DFT results

With optB88-vdW, we obtain for a neutral Rh vacancy in Ba8Rh3Ag [R-3m] (24-atom cell) an average DOS within approximately ±0.4 eV of the Fermi level of 0.667 states/eV per atom.